[r²SCAN] Ca₂Ir₂InSn₃ (Cm), neutral point defect Sn_Ca (next to 2 In, 3 Ir and 8 Sn), periodic cell with 32 atoms: average nearest-neighbor outward relaxation at the defect site = -0.023 angstrom, maximum change in position of a host atom = 0.369 angstrom
[r2SCAN-L] HfZrFe4 (F-43m): density of states within about 0.4 eV of the Fermi energy = 0.676 states/eV per atom, spin polarization near the Fermi level = -8.64 %, max. atomic spin moment ms = 2.123 μ_B
[r²SCAN] In₄Al₃Sb₇ (Imm2): unit cell dimension a = 4.524 angstrom, unit cell dimension b = 31.59 angstrom, c lattice constant = 6.381 angstrom
[HSE06] cubic CaSiO3 perovskite (Pm-3m), Pd substituting for Si, 7.14% Pd (remark: doubtful: the cells may differ in a second way, such as a distortion that only some of them made, so their differences needn't come from the stated change): avg. dopant–NN distance (6 neighbors) = 1.932 angstrom
[r²SCAN] ZrNbCu₂Si₄ (P4mm): unit cell dimension a = 3.625 angstrom, c lattice constant = 8.948 angstrom
[r²SCAN] Nb5Ga3 (I4/mcm), (101) surface, 9.0 Å film: density of states within about 0.2 eV of the Fermi energy = 0.840 states/eV per atom
[r²SCAN] Ni₈Zr₇Ti (I4/mmm): net spin moment = 0.19 μB/atom
[PET-OMAD-S (machine-learned potential)] TiTaAlC (P6̄m2), point defect S_C, on 1 of 8 sublattice sites: ΔE_sub = 0.80 eV
[RS-DDH] BaN3Cl (P21/m): computed energy gap = 6.56 eV
[rVV10] MoSn4S10 (C2/m): formation energy from the elements = -0.50 eV/atom
[HSE06] Hf5Ru4Ni (P4/mmm), (101) surface, 12.5 Å film (remark: doubtful: the cells may differ in a second way, such as a distortion that only some of them made, so their differences needn't come from the stated change): density of states within about 0.2 eV of the Fermi energy = 0.377 states/eV per atom
[HSE06+D3(BJ)] AgSe₂O₅ (P1̄), neutral point defect Cuᵢ, pure-element reservoirs, 32-atom supercell (remark: doubtful: it includes the strain energy of another functional's geometry): E_f = -1.79 eV
[r2SCAN+SOC] (110) Ta₄WRu surface (P4/mmm), thickness t = 9.0 Å (remark: doubtful: it includes the strain energy of another functional's geometry): surface energy = 2.95 J/m2
[SOGGA11] Sr₂Au₄ZnSi₃ (C222), point defect Ge_Si (5-fold site), on 1 of 9 sublattice sites: density of states within about 0.4 eV of the Fermi energy = 0.389 states/eV per atom
[vdW-DF-cx] Mg₄As₃P₅ (P1): electron effective mass = 0.48 mₑ
[r²SCAN] ZrNi5Si (P4/mmm): unit cell dimension a = 3.714 angstrom, c lattice constant = 6.367 angstrom